DFT results

DFT (r2SCAN) gives hexagonal Zn4MgY (#191) a hyperbolic bandwidth of 0.00 eV and a mean ε2 over 800–2500 nm (interband only, no Drude term) of 38.
DFT (r2SCAN) predicts that monoclinic In3Cu2Sr3 (#12) has a hyperbolic bandwidth of 0.00 eV and a mean ε2 over 800–2500 nm (interband only, no Drude term) of 33.